DFT results

substrate-free ZrO2 film 6 cation layers thick, cut parallel to the (101) plane of the tetragonal P42/nmc crystal, indexed to lattice parameters 3.6, 3.6 and 5.2 Å, clean slab, each 45 Å² surface cell containing 1 O vacancy and 2 Sm on second-cation-layer Zr sites by r²SCAN+rVV10 (remark: not checked against measurements) → average ECN of Sm 7.7, mean Sm bond distance 2.369 Å, average Bader charge on the samarium atoms 2.16 e, Sm–Sm nearest-neighbour separation 3.61 Å, shortest Sm–V_O distance 4.03 Å, bond-vector change averaged over bonds far from the dopants 0.05 Å